Calculated properties

- reaction Hf(Cp)* → Hf(cyclo[CCHCHCHCH])* + H* on Hf/N-terminated HfN(100): rev-vdW-DF2 (remark: this method puts whole depositions too far uphill) reaction energy with each species adsorbed separately -0.05 eV
- free-standing ZrO₂ slab (parent phase: polar orthorhombic Pca21, orientation: (100), cation layers: 6), polar axis along c, 1×2 cell, no passivation, 2 Zr replaced by Sm with 1 vacant O site(s) per 51 Å² cell, dopants in the middle layers: r2SCAN+rVV10 (remark: not checked against measurements; the doped film is only metastable; includes a rearrangement of a face) samarium dissolution energy (bixbyite Sm₂O₃ in, monoclinic ZrO₂ out) 0.749 eV per Sm, magnitude of the dopant-induced change in the vacuum potential step across the slab 0.36 eV
- gaseous Bi(vinyl), name: vinylbismuth: binary-encounter-Bethe (BEB) theory on G0W0 levels//ωB97X-D3(BJ) (remark: not checked against measurements) ionization rate constant K_iz for Maxwellian electrons at T_e = 2 eV 9.9e-16 m³/s, ionization rate constant K_iz for Maxwellian electrons at T_e = 3 eV 5.5e-15 m³/s, ionization rate constant K_iz for Maxwellian electrons at T_e = 5 eV 2.6e-14 m³/s, ionization rate constant K_iz for Maxwellian electrons at T_e = 10 eV 1e-13 m³/s
- a single Ir adatom on monolayer h-BN under 1.5% of biaxial tension: r2SCAN+rVV10 (remark: this method missed its lab check on metal adatoms; functionals disagree on its spin) adsorption energy relative to the free atom (negative = bound) -1.151 eV
- the reaction ScBr2* + H* → ScBr* + HBr* on Sc/Si-terminated ScSi(010) (axes c < a < b): rev-vdW-DF2 (remark: this method puts whole depositions too far uphill) reaction energy with each species adsorbed separately 3.31 eV
- Si₂Ge≡Si• centre near the HfO₂/SiO₂/Si₀.₇₅Ge₀.₂₅(001) interface, Si₀.₇₅Ge₀.₂₅ pseudomorphically strained to Si, 0.4 Å into the Si0.75Ge0.25 from interface 1, the upper (001) face of Si0.75Ge0.25 against SiO2, total charge 0, reaction: Si• + HF → Si-F + H: r²SCAN (remark: one path at one site in one model; not checked against measurements) reaction energy ΔE_r with non-interacting reactants and non-interacting products 0.21 eV
- the reaction C2H4* → CH2CH* + H* on Al/Cu-terminated η2-CuAl(001) (axes b < c < a): RPBE//rev-vdW-DF2 (remark: not checked against measurements) reaction energy with each species adsorbed separately 0.92 eV
- a perfect crystal of fcc Cu, pulled normal to (117) at 0 K with the lateral lattice held and no shear, in its smallest cell, which allows no slip, tension positive: GGA-PBEsol normal traction at 33.75% strain 26.4 GPa, normal traction at 34.5% strain 26.4 GPa, normal traction at 36% strain 26.3 GPa, normal traction at 39% strain 26.2 GPa, normal traction at 42% strain 25.8 GPa
- C1 W2 in P3̄1m, vacancy-mediated Re diffusion, substitutional on the W site, paired with V_W: r²SCAN (remark: not checked against measurements) E_b(solute–vacancy), with E_b > 0 for attraction 0.27 eV
- ZrSiO4 in I41/amd, Y on Zr's site next to a vacancy of O, charge 0, spin 1/2, about Cs symmetry, nucleus: Si with 3 O at 1.61 to 1.62 Å, with the most spin: DD-PBE0 on HSE06 geometries (remark: this charge is never the stable one; the isotropic part lacks core polarization) ²⁹Si isotropic hyperfine coupling constant -537 MHz, axial component b of the ²⁹Si hyperfine tensor (A∥ = a + 2b) -43.2 MHz
- a-In-Ga-O (cation ratio In:Ga = 1:5), O atom (bonded to 1 In and 2 Ga at 1.80 to 2.18 Å), quenched, defect-free, sample ID 8: r2SCAN with semicore states (remark: such values missed their lab check; a learned potential made the glass; the sign means little, as η is near 1) ¹⁷O NMR quadrupolar coupling parameter C_Q 3.99 MHz
- Al2 La1 in Fd3̄m, N-vacancy pair (Nᵢ–V_{La}): LAK + defect scattering theory (remark: not checked against measurements) residual resistivity per atomic percent in the dilute limit 58.7 μΩ cm per at.%
- NbN in P-6m2, C trapped at a vacancy of Nb, C next to 1 N, host N displaced off the lattice sites, including the vacancy's formation, C taken from CH4 with release of H2, removed Nb referred to the pure element: r²SCAN (remark: not checked against measurements) heat of solution without zero-point correction 8.05 eV, solution energy E_sol including zero-point energy 7.52 eV
- α-cristobalite SiO2(101) with 4.9 single silanols per nm², band of the O-H stretch of weakly hydrogen-bonded OH bonded to Si (the lower in wavenumber of 2 such; one mode per cell) at the reacting site after the step O-SiMe3* + ZnEt2 → O-ZnEt* + SiMe3Et (earlier: SiMe3(NMe2) binds at O-H and loses NMe2 as HNMe2), 1.6 nm² cell: rev-vdW-DF2 (remark: not checked against measurements; the product may have lower forms) absolute IR intensity A per cell (E-field perpendicular to the surface) 0.0 km/mol
- NH-terminated TiN(111) (1 ML of NH on the sites of the next N layer), C atom (in C5H5Mg; bonded to H, 2 C and Mg; one of 5 alike) of the adsorbed product of the step N-H* + MgCp2 → N-Mg(C5H5)* + CpH, 1.08 nm⁻² coverage: PBEsol ΔSCF on r2SCAN+rVV10 geometries (remark: not checked against measurements; an idealized termination; the product may have lower forms; the hole is probably overscreened in this small cell) core-level C 1s binding-energy shift (relative to C bonded to H, 2 C and Mg in gaseous MgCp2, after adding the adsorbate-free surface's work function) -2.43 eV
- pristine wurtzite ZnO(101̄0), S atom (bonded to H and C, and to Zn of the surface) of intact adsorbed EtSH, 0.75 nm⁻² coverage: HSE06 ΔSCF on r2SCAN+rVV10 geometries (remark: its lab check passed, but had no case like this; at best metastable, as a reacted form is lower) S 2p3/2 BE (vs. E_vac of the adsorbate-free surface, one-point calibration to experiment) 169.64 eV
- non-crystalline HfO₂ carrying 6.7 OH per nm² of surface, surface Hf atom (bonded to 6 O, and to O of the adsorbate; 3.0 Å below the adsorbate-free surface's top heavy atom) beside intact adsorbed SO2, 0.84 nm⁻² coverage: PBEsol ΔSCF on r2SCAN+rVV10 geometries (remark: its lab check passed, but had no case like this; one small patch, and a learned potential made the glass; its calibration, in a metal, may not carry over; less sure for a transition metal in a compound) Hf 4f7/2 BE (vs. E_vac of the adsorbate-free surface, one-point calibration to experiment) 20.56 eV
- (1̄11) surface of β-ZrF₄, ligand transfer F* + Ga(CH3)3 → CH3* + GaF(CH3)2, which hands CH3 to a top Zr atom (originally bonded to 6 F), simulation cell with a 1.80 nm² cross-section parallel to the surface: RPBE//r2SCAN+rVV10 (remark: not checked against measurements) energy of the lowest-energy bound state located relative to the separated reactants 0.68 eV, ΔE from the most strongly bound state found to the isolated products 0.50 eV
- wurtzite GaN in P63mc, Be on Ga's site next to interstitial F, charge -1, spin 1/2, about Cs symmetry: r2SCAN on HSE06 geometries summed spin population Σρ(Be) 0.00 electrons, summed spin population Σρ(F) 0.11 electrons, summed spin population Σρ(Ga) -0.01 electrons, summed spin population Σρ(N) 0.90 electrons
- the gas-phase abstraction Ni(tmeda)Cl2 + NH2 → Ni(CH3N(CH2)CH2CH2N(CH3)CH3)Cl2 + NH3, tmeda: tetramethylethylenediamine: ωB97X-D3(BJ) newly formed N–H bond distance in product 2 1.01 angstrom, Mayer bond order of the second product's new nitrogen–hydrogen bond 1.00, Hirshfeld partial charge q(N) in the second product -0.33 e
- O-deficient site (V_O) with added S close to the a-HfO₂/a-InGaZnO₄ interface, d_int = 0.0 Å (in a-HfO₂, from interface #1): r²SCAN (remark: one site in one model; includes a wider rearrangement of the stack; a lower structure may be missing; not checked against measurements) binding energy of S relative to a free S atom (positive if bound), charge state +2 before and after binding 2.52 eV, energy required to remove the S atom to a free atom, with the Fermi level at the CBM of amorphous InGaZnO₄ 2.52 eV
- interstitial N near the interface of amorphous Al2O3 on amorphous InGaZnO4, 1.1 Å into the amorphous InGaZnO4 from interface 1, bonded to 1 Ga + 2 O at charge +3, bonded to 1 Al + 1 Ga + 1 O + 1 Zn at charge -1: HSE (remark: one site in one model) integrated spin density in charge state 0 1 Bohr magnetons, minimum bond length at the N atom (N–O bond), charge state 0 1.313 angstrom, net atomic charge on the N atom from IAO population analysis, charge state 0 -0.43 e, highest Hirshfeld atomic spin density, on N, q = 0 0.60 Bohr magnetons
- a-Ga-Zn-O (cation ratio Ga:Zn = 1:1), O atom (bonded to 2 Ga and 1 Zn; 2.84 Å from the defect) at interstitial H (charge -1; as a hydroxyl; nearest metals Ga at 2.4 Å, Zn at 2.5 Å, Zn at 2.5 Å, Ga at 2.8 Å and Ga at 3.0 Å): r²SCAN (remark: not checked against measurements; a learned potential made the glass; metals trap two of the electrons; without the cell's charged background, about 0.2 eV higher per unit of positive charge; with the core hole its sign may differ) initial-state O 1s core-level binding energy shift relative to the O average in the defect-free film -0.27 eV, initial-state chemical shift of the O 1s XPS binding energy from the same atom's defect-free value -0.04 eV
- gaseous Sb2, name: diantimony: G0W0@ωB97X-D3(BJ)//ωB97X-D3(BJ) ionisation energy of occupied level 1, counted from the highest, degenerate levels grouped 8.6 eV
- ring opening of adsorbed cyclo[C(CH₃)(NCH₃)N(CH₃)Si] to SiN(C(CH₃)(NCH₃))(CH₃)* on Ni(111): harmonic transition-state theory on RPBE//rev-vdW-DF2 (remark: a bond is so stretched that an adsorbate may be little more than its pieces; the saddle has no imaginary mode on a rigid slab) log10 of the rate constant of the forward reaction in s⁻¹ at 200 °C 9.9, log10 of the rate constant of the forward reaction in s⁻¹ at 300 °C 10.3, log10 of the rate constant of the forward reaction in s⁻¹ at 400 °C 10.6
- dissociation of adsorbed CH₃CHCH into adsorbed CH₂CHCH and H on Rh(100): rev-vdW-DF2 (remark: not checked against measurements) reaction energy with each species adsorbed separately -0.37 eV
- Ni(CO) adsorbed at 15.3 Si nm⁻² precoverage on the Ni-terminated δ-Ni₂Si(100) surface (axes b<a<c), 1.05 nm² of surface per periodic cell: rev-vdW-DF2 (remark: this method missed its lab check on clean surfaces) formation energy w.r.t. Ni(s) + CH₄(g) + H₂O(g) + H₂(g) 0.95 eV, ΔΔE_ads vs. clean surface (positive = weaker binding) 0.02 eV
- SiH₂I on Si-terminated CoSi₂(111) with 5.4 Co atoms per nm² preadsorbed, 1.12 nm² of surface per periodic cell: optB88-vdW//rev-vdW-DF2 (remark: the same calculation in rev-vdW-DF2 missed its lab check on clean surfaces) energy of formation from SiH₄(g), HI(g) and H₂(g) -3.34 eV, ΔΔE_ads vs. clean surface (positive = weaker binding) -1.57 eV
- SnS-type monolayer Ge₂SSe with Ge and S in the upper half and Ge and Se in the lower half, polar initial guess, then relaxed: DFT-LDA (remark: not checked against measurements) VBM relative to the vacuum level above -4.524 eV, energy of the conduction band bottom with the top-side vacuum level set to zero -3.562 eV
- Si₄O₅N₂ glass, one NH3 molecule, at one cell's bottleneck, in a ring of 8 Si, 3 N and 5 O atoms, centred 2.03 Å from the nearest atom of the undisturbed glass, closest contact H to O 1.94 Å: r2SCAN+rVV10 (remark: not checked against measurements; a learned potential made the glass; a lower path may be missing) gas permeation barrier, taken as the maximum insertion energy along the easiest path through the glass with respect to the free gas 1.48 eV, migration barrier from the lowest-energy site to the highest saddle point on the most favorable path through the glass 2.34 eV, zero-point energy correction to the permeation barrier 0.13 eV
- pristine (11̄02) face of the α polymorph of Al₂O₃, ordered monolayer of the sulfonic acid C4H10O3S (R-SO3H → RSO3* + H*, R = butyl, H* on a surface anion), surface density 2.74 molecules per nm², 2 in each cell: rev-vdW-DF2 (remark: this kind of calculation missed its lab check) ML thickness (top atom of uncoated substrate to top atom of film, leaving out H) 5.0 angstrom
- Mg1 O1 in Fm3̄m, Li-vacancy pair (Li_{Mg}–V_{Mg}), charge 0, spin 1/2, about C2v symmetry, nucleus: O with 1 O at 1.33 Å, 1 Li at 2.07 Å and 2 Mg at 2.32 Å, with the most spin, mean of 2 alike: DD-PBE0 on HSE06 geometries ¹⁷O Fermi contact term -54.0 MHz, axial component of the ¹⁷O hyperfine tensor, (A∥ − A_iso)/2 -85.3 MHz, spin density integrated over the atom's Voronoi cell 0.478 electrons